compound	symmetry	theory	result
La2PdPt3Si4	P-4m2, No. 115	r2SCAN meta-GGA	field gradient Vzz (La) 4.15 ×10²¹ V/m²; field gradient's asymmetry (La) 0.39; quadrupole coupling size (La) 20.7 MHz; highest NQR line (La) 4.36 MHz; field gradient Vzz (Pd) 2.74 ×10²¹ V/m²; field gradient's asymmetry (Pd) 0.00
HfNb2Si	Cmcm, No. 63	r2SCAN meta-GGA	field gradient Vzz (Hf) -7.84 ×10²¹ V/m²; field gradient's asymmetry (Hf) 0.73; quadrupole coupling size (Hf) 639 MHz; highest NQR line (Hf) 129 MHz; field gradient Vzz (Nb) 4.54 ×10²¹ V/m²; field gradient's asymmetry (Nb) 0.66
BaFe3(CO3)4	R3, No. 146	r2SCAN+U	field gradient Vzz (Ba) -7.54 ×10²¹ V/m²; field gradient's asymmetry (Ba) 0.00; quadrupole coupling size (Ba) 43.0 MHz; highest NQR line (Ba) 21.5 MHz; field gradient Vzz (Fe) 20.3 ×10²¹ V/m²; field gradient's asymmetry (Fe) 0.04
C7H8AgN5O3	P-1, No. 2	r2SCAN+rVV10	field gradient Vzz (Ag) -16.9 ×10²¹ V/m²; field gradient's asymmetry (Ag) 0.57
K2Ti2Sn2O7	P-3m1	r2SCAN meta-GGA	field gradient Vzz (K) 0.36 ×10²¹ V/m²; field gradient's asymmetry (K) 0.00; quadrupole coupling size (K) 0.530 MHz; highest NQR line (K) 0.265 MHz; field gradient Vzz (Ti) 3.51 ×10²¹ V/m²; field gradient's asymmetry (Ti) 0.00
goosecreekite (CaAl2Si6O16·5H2O)	-	r2SCAN meta-GGA	field gradient Vzz (Ca) 1.56 ×10²¹ V/m²; field gradient's asymmetry (Ca) 0.82; quadrupole coupling size (Ca) 1.54 MHz; highest NQR line (Ca) 0.307 MHz
C15H8N2OS	P21, No. 4	r2SCAN+rVV10	field gradient Vzz (O) -17.8 ×10²¹ V/m²; field gradient's asymmetry (O) 0.24; quadrupole coupling size (O) 11.0 MHz; highest NQR line (O) 3.27 MHz; field gradient Vzz (S) 15.5 ×10²¹ V/m²; field gradient's asymmetry (S) 0.63
Zr2O	Pnnm, No. 58	r2SCAN meta-GGA	field gradient Vzz (Zr) 2.62 ×10²¹ V/m²; field gradient's asymmetry (Zr) 0.56; quadrupole coupling size (Zr) 11.2 MHz; highest NQR line (Zr) 3.17 MHz; field gradient Vzz (O) 1.16 ×10²¹ V/m²; field gradient's asymmetry (O) 0.91
CaFeRuGe2	I-4m2, No. 119	r2SCAN meta-GGA	field gradient Vzz (Ca) -1.79 ×10²¹ V/m²; field gradient's asymmetry (Ca) 0.00; quadrupole coupling size (Ca) 1.77 MHz; highest NQR line (Ca) 0.379 MHz; field gradient Vzz (Fe) -1.12 ×10²¹ V/m²; field gradient's asymmetry (Fe) 0.00
La5Ge2Sb2	Cmce, No. 64	r2SCAN+rVV10	field gradient Vzz (Ge) 7.37 ×10²¹ V/m²; field gradient's asymmetry (Ge) 0.17; quadrupole coupling size (Ge) 34.9 MHz; highest NQR line (Ge) 5.81 MHz; field gradient Vzz (Sb) 5.24 ×10²¹ V/m²; field gradient's asymmetry (Sb) 0.95
KLiPuCl5	C2/c, No. 15	r2SCAN+U	field gradient Vzz (K) 2.22 ×10²¹ V/m²; field gradient's asymmetry (K) 0.18; quadrupole coupling size (K) 3.24 MHz; highest NQR line (K) 1.63 MHz; field gradient Vzz (Li) 0.028 ×10²¹ V/m²; field gradient's asymmetry (Li) 0.28
FrReBr6	C2/c	r2SCAN+rVV10	field gradient Vzz (Fr) -3.77 ×10²¹ V/m²; field gradient's asymmetry (Fr) 0.01; field gradient Vzz (Re) 8.63 ×10²¹ V/m²; field gradient's asymmetry (Re) 0.51; quadrupole coupling size (Re) 405 MHz; highest NQR line (Re) 116 MHz
Mn4Co3Ni	I4/mmm, No. 139	r2SCAN meta-GGA	field gradient Vzz (Mn) 0.03 ×10²¹ V/m²; field gradient Vzz (Ni) 0.42 ×10²¹ V/m²; field gradient's asymmetry (Ni) 0.00; quadrupole coupling size (Ni) 1.65 MHz; highest NQR line (Ni) 0.825 MHz
Hf4InC3	P63/mmc, No. 194	r2SCAN meta-GGA	field gradient Vzz (In) -24.4 ×10²¹ V/m²; field gradient's asymmetry (In) 0.00; quadrupole coupling size (In) 455 MHz; highest NQR line (In) 75.8 MHz
Mg2Sb	P4/nmm, No. 129	r2SCAN meta-GGA	field gradient Vzz (Sb) -0.71 ×10²¹ V/m²; field gradient's asymmetry (Sb) 0.00; quadrupole coupling size (Sb) 9.31 MHz; highest NQR line (Sb) 2.79 MHz
CeNi2Si2	I4/mmm, No. 139	r2SCAN meta-GGA	field gradient Vzz (Ni) 0.51 ×10²¹ V/m²; field gradient's asymmetry (Ni) 0.00; quadrupole coupling size (Ni) 2.02 MHz; highest NQR line (Ni) 1.01 MHz; field gradient Vzz (Si) 2.51 ×10²¹ V/m²; field gradient's asymmetry (Si) 0.00